1. P63/mmc LiO(11-20) on F-43m ZnTe(110): r²SCAN+rVV10 work of separation 0.52 J/m², shortest distance across 2.05 Å, interface dipole -1.73 eV
2. TaN (10-11) [P-62m]/M'-type GdTaO4 (001) stack: r²SCAN+rVV10 (remark: this method failed a lab check: work of separation) work of separation 1.95 J/m²